Simulation summary

At the DFT (PBEsol) level, KBeP (potassium beryllium phosphide) (P63/mmc) shows a hole mass (harmonic mean over directions) of 0.408 m_e, a shear modulus (Hill average) of 36.73 GPa, a Young's modulus (Hill average) of 87.87 GPa, an elastic constant C11 of 138.6 GPa and an elastic constant C12 of 31.12 GPa.

According to r2SCAN meta-GGA, ordered Ta1.5Nb1.5Ru (I4mm) has a volume of 16.8 Å³ per atom.

At the PET-OMAD-S (machine-learned potential) level, GaAl3S4Te2 (Cm) shows a volume of 25.0 Å³ per atom.

At the MS0 level, CuSrBaO2Se (I4/mmm) (+1.5% biaxial strain in the (001) plane, other dimensions held) shows a density of states within about 0.4 eV of the Fermi level of 0.322 states/eV per atom.

At the DFT-LDA level, GaAlS3 (gallium aluminum sulfide) (Cmc21) shows a volume of 18.8 Å³ per atom.

At the DFT (PBEsol) level, TiTaSb (titanium tantalum antimonide) (I4/mmm) (+5.4% shear strain between [001] and [110]) shows a lowest optical phonon at the zone centre (negative if imaginary) of 94.61 cm⁻¹.

According to DFT (PBEsol), Cu2ZnO4 (copper zinc oxide) (I41/amd) (remark: without LO-TO splitting) has a highest zone-center phonon of 678 cm⁻¹.

According to DFT (PBEsol), LaScOTe2 (P4/nmm) has a density of 6.003 g/cm³, a mean distance to the nearest neighbour of 2.613 Å, a lattice constant a of 4.122 Å, a lattice constant c of 14.82 Å and a mean distance from the Sc site to its 4 nearest neighbours of 2.872 Å.